DFT results

tetragonal PbNi6Ti (No. 123) was studied in WC, where its ΔHf equals -0.16 eV per atom.
Within DFT (PBEsol), SrGaTaO5 (C2/c) is found to have an electron band mass of 0.66 m₀.
Within DFT (r2SCAN), tetragonal Al2Ag5 (No. 139) (under 2.5 GPa pressure) is found to have a V/N of 16.2 A^3/atom.
Within DFT (PBEsol), tetragonal diplatinum silicide (Pt2Si) (No. 139) (+2% strain applied along the [110] axis) is found to have a N(E) within ~0.2 eV of EF of 0.320 states/eV per atom, an avg. Fermi velocity vF of 8.393 10⁵ m/s, a strain energy per atom of 6.200 meV/atom and a uniaxial stress (tension positive) of 5.966 GPa.
Within HSE06+D3, monoclinic SiSSe (No. 14) (-2% strain applied along the [001] axis) is found to have a longest center-to-vertex distance in the S coordination polyhedron of 2.134 Å and an average transverse strain of 0.612 %.
Within DFT (PBEsol), InB4P4Sb (Imm2) is found to have a V/N of 15.0 A^3/atom.
Within DFT-LDA, tetragonal Ga2NiFe (No. 123) is found to have a theoretical bandgap of 0.00 eV.
orthorhombic C2HCl5 (No. 62) (under 0.5 GPa pressure) was studied in HSE06+D3, where its unit-cell parameter a equals 10.45 Å, its b-axis length equals 10.57 Å, its unit-cell edge length c equals 6.174 Å, its crystallographic density Dx equals 1.972 g/cm3, its ⟨dNN⟩ equals 1.562 Å and its minimum first-shell distance around C equals 1.089 Å.
Within DFT (PBEsol), tetragonal Lu4SbSe3 (No. 139) is found to have a theoretical bandgap of 0.00 eV.
hexagonal Co7Rh (No. 187) ((11-20) plane strained biaxially by -1.2%) was studied in DFT (r2SCAN), where its N(E) within ~0.2 eV of EF equals 0.762 states/eV per atom, its degree of spin polarisation around EF equals -62.10 %, its largest on-site spin moment equals 1.920 μ_B, its strain energy per atom equals 3.376 meV/atom and its average in-plane normal stress (+ tensile, − compressive) equals -3.895 GPa.
Within DFT (PBEsol), Ge3Sn4 (R3c) is found to have a V/N of 24.9 A^3/atom.
monoclinic Cd3Sr2BaO6 (No. 5) was studied in DFT (PBEsol), where its V/N equals 17.9 A^3/atom.
MgCd3S2Se2 (Fmm2) was studied in DFT (PBEsol), where its ΔHf equals -0.76 eV per atom.
orthorhombic Bi2CaSr2 (No. 36) was studied in DFT-LDA (remark: doubtful: the gap is so narrow that the bands may be inverted), where its mh* (harmonic average over directions) equals 0.112 m₀.
Within DFT (r2SCAN), monoclinic W2Al2O7 (No. 12) (under 2.5 GPa pressure) is found to have a theoretical bandgap of 0.00 eV.
orthorhombic Zn2AgLaSi (No. 44) was studied in DFT (r2SCAN), where its V/N equals 19.6 A^3/atom.
Within HSE06+D3(BJ), orthorhombic C3H5Br5NNb (No. 33) is found to have a bulk modulus of 9 GPa.
Within DFT (PBEsol), orthorhombic Pd2B (No. 58) ([010] axis strained by -2.4%, remaining dimensions unchanged) is found to have a theoretical bandgap of 0.00 eV.
HfNb3Si2C6 (P3m1) was studied in PET-MAD-S 1.6 (machine-learned potential), where its ΔHf equals -0.09 eV per atom.
Within DFT (r2SCAN), Ag5Cu3 (Amm2) (-1.6% uniaxial strain along [010]) is found to have a V/N of 15.1 A^3/atom.
Within HISS, cubic zirconium dodecaboride (ZrB12) (No. 225) is found to have a N(E) within ~0.4 eV of EF of 0.081 states/eV per atom.
Within HSE06+D3, monoclinic silicon tetrabromide (SiBr4) (No. 15) is found to have a crystallographic density Dx of 3.053 g/cm3, a ⟨dNN⟩ of 2.190 Å, a unit-cell parameter a of 12.39 Å, a b-axis length of 5.951 Å, a unit-cell edge length c of 11.61 Å and a lattice parameter β (conventional cell) of 117.9 °. Experiment gives SiBr4 (phase not stated) a density of 3.292 g/cm³ (202 K).
Within DFT (PBEsol), ScO2 (C2/m) (-1.2% biaxial strain in the (001) plane) is found to have an electron band mass of 1.49 m₀.
Within HSE06+D3(BJ), ZrSe3 (Cmcm) (at 4 GPa) is found to have a theoretical Eg (direct) of 0.878 eV.